Calculations on Ca2ZrSnO6 (space group P4/mmm) with AM05 yield an electron effective mass of 0.33 m0.
Calculations on LaYAl2O6 (space group R32, no. 155) with LAK yield an electron effective mass of 1.16 m0.
Calculations on ordered Ge0.125Si0.875 (space group R3m, no. 160) with PBEsol yield an electron effective mass of 0.26 m0.
With r2SCAN, we obtain for La2YAlO6 (space group P4/mmm) an electron effective mass of 0.68 m0.
Calculations on ordered AlP0.875As0.125 (space group Pmm2, no. 25) (uniaxial [010] strain of +2%) with PBEsol yield an electron effective mass of 0.33 m0.
Calculations on Ga2Al5As7 (space group C2, no. 5) ((100)-plane biaxial strain: -1.5%) with PBE yield an electron effective mass of 0.35 m0.
With PBE+D3(BJ), we obtain for Mo2Se3Te (space group Imm2) (remark: doubtful) an electron effective mass of 0.51 m0.
Calculations on Tl2CdSe2O6 (space group R-3m) (on the lattice of K2CdSe2O6) with revTPSS (remark: doubtful) yield an electron effective mass of 0.67 m0.
Calculations on Sc3AlO6 (space group R3, no. 146) with LDA (remark: doubtful) yield an electron effective mass of 2.50 m0.
Calculations on Tl2LiSbI6 (space group Fm-3m) (on the lattice of Cs2LiSbI6) with PBEsol yield an electron effective mass of 0.35 m0.
Calculations on CdSiMoO6 (space group P312, no. 149) with PBEsol yield an electron effective mass of 1.12 m0.
With optB88-vdW, we obtain for BaB2ZrO6 (space group R-3) an electron effective mass of 1.35 m0.
With PBE, we obtain for ordered In0.25Al0.75P0.5As0.5 (space group Pmm2, no. 25) an electron effective mass of 0.31 m0.
Calculations on MgZnO2 (space group P-6m2) (-1.5% biaxial strain in the (10-10) plane) with PBE+U yield an electron effective mass of 0.26 m0.
With r2SCAN+rVV10, we obtain for ordered Sn0.125Ge0.875Se (space group Cm, no. 8) ((001)-plane biaxial strain: +1.6%) (remark: doubtful: the k-points may have missed a band edge, or a crossing of bands) an electron effective mass of 0.71 m0.
With GLLB-SC, we obtain for CaZn2P2 (space group P-3m1, no. 164) ((11-20)-plane biaxial strain: +0.75%) an electron effective mass of 0.32 m0.